[r²SCAN with HSE06 band edges] AgCuCdSiS4 (I-4), Ag on Cd's site, in the growth that favours it most: formation energy (charge 0, Fermi level at VBM) = 0.93 eV, formation energy (charge -1, Fermi level at VBM) = 1.08 eV
[r²SCAN+rVV10] Ag2 In2 S1 Se3 (C2), (110) face, terminated by S over In and, on the other side, terminated by Ag over Se, Ag and Se: γ_avg = 0.50 J/m2, azimuthally averaged mean surface stress (tensile > 0) = 0.0 N/m
[r²SCAN] half-Heusler YAuSn (F-43m), (100) face, terminated by half a plane of Au over YSn, from the bulk band edges: electron affinity χ = 3.7 eV
[r²SCAN] F5 K2 Pd1 Rb1 (P4/mbm), (100) face, terminated by K over 2 F: change in distance of the outermost K atoms from the slab midplane on relaxation = -0.15 Å